With PET-OMAD-S (machine-learned potential), we obtain for ordered Al₀.₅Ga₀.₅P [F4̄3m] a ΔE relative to the P4̄m2 configuration of -1.228 meV/atom. Calculations on Mn3Ru3In2C2 [P4mm] with GGA-PBE (remark: doubtful: it includes the strain energy of another functional's geometry) yield a ΔE relative to the P4̄m2 configuration of -11.93 meV/atom. Calculations on PbSiGe2 [P-4m2] (P222 order) with r²SCAN (remark: doubtful: it includes the strain energy of another functional's geometry) yield a ΔE relative to the P4̄m2 configuration of -0.009 meV/atom. Calculations on TiSi₃O₈ [P4̄m2] (ordered variant in Pmm2) with r²SCAN+D3(BJ)-ATM yield a ΔE relative to the P4̄m2 configuration of 0.000 meV/atom. Calculations on ordered Cd₀.₅Zn₀.₅S [Ima2] with MACE-MPA-0 (machine-learned potential) yield a ΔE relative to the P4̄m2 configuration of 7.838 meV/atom. Calculations on RbYCdN2 [P222] with GGA-PBEsol yield a ΔE relative to the P4̄m2 configuration of 128.8 meV/atom. With HSE03, we obtain for Cs₂Pb₂Cl₃Br₃ [Pmmm] (remark: doubtful: it includes the strain energy of another functional's geometry) a ΔE relative to the P4̄m2 configuration of -6.190 meV/atom. Calculations on ordered CdSe₀.₅S₀.₅ [R3m] with revPBE (remark: doubtful: it includes the strain energy of another functional's geometry) yield a ΔE relative to the P4̄m2 configuration of 1.602 meV/atom. Calculations on ordered Hg₀.₅Cd₀.₅Te [R3m] with rev-vdW-DF2 yield a ΔE relative to the P4̄m2 configuration of -0.885 meV/atom. With GGA-PBEsol, we obtain for ordered Hf₀.₂₅Zr₀.₇₅O₂ [I4̄2m] a ΔE relative to the P4̄m2 configuration of -0.140 meV/atom. With GGA-PBE, we obtain for ordered Sn₀.₁₂₅Si₀.₃₇₅Ge₀.₅ [I2₁2₁2₁] a ΔE relative to the P4̄m2 configuration of -6.802 meV/atom. Calculations on InScN2 [R3m] with TPSS (remark: doubtful: it includes the strain energy of another functional's geometry) yield a ΔE relative to the P4̄m2 configuration of -2.147 meV/atom.